Simulation summary

## Li₆GeMoO₈ (P2), neutral lithium vacancy defect (site 5 of 6), 32-atom cell
PBE results
remark: doubtful
total magnetization of the cell: 0.352 Bohr magnetons
largest on-site spin moment: 0.066 Bohr magnetons

## ordered Cd₀.₂₅Zn₀.₇₅O (R3m), nitrogen dopant on an oxygen site (site 4 of 4), 25% N
PBE results
remark: doubtful
total magnetization of the cell: 0.146 Bohr magnetons
largest on-site spin moment: 0.066 Bohr magnetons

## ordered NaAgSe₀.₂₅S₀.₂₅Te₀.₅ (I4mm), manganese dopant on a silver site, 1 in 8
LDA results
remark: doubtful: the moment doesn't fit the electron count, so bands are partly filled on this k-mesh
total magnetization of the cell: 4.707 Bohr magnetons
largest on-site spin moment: 3.950 Bohr magnetons

## B2 ScRh, neutral rhodium vacancy defect, 32-atom cell
PBEsol results
remark: doubtful
total magnetization of the cell: 0.944 Bohr magnetons

## Mg₂ZnO₃ (P-3m1), nitrogen dopant on an oxygen site (next to 1 Mg and 4 Zn), 16.7% N
revPBE results
remark: doubtful: the moment doesn't fit the electron count, so bands are partly filled on this k-mesh
total magnetization of the cell: 0.744 Bohr magnetons
largest on-site spin moment: 0.412 Bohr magnetons

## ZrSn2S5Se (P3m1), P substituting for Se, 1 in 4
optB88-vdW results
remark: doubtful: the moment doesn't fit the electron count, so bands are partly filled on this k-mesh
total magnetization of the cell: 0.778 Bohr magnetons
largest on-site spin moment: 0.156 Bohr magnetons

## Ba₂SrTi₃O₉ (Pmm2), neutral barium vacancy defect, 30-atom cell
r2SCAN results
remark: doubtful
total magnetization of the cell: 2 Bohr magnetons

## GaAlO₃ (Cm), lead dopant on an aluminum site (4-fold site), 16.7% Pb
PBE results
total magnetization of the cell: 0.958 Bohr magnetons
largest on-site spin moment: 0.412 Bohr magnetons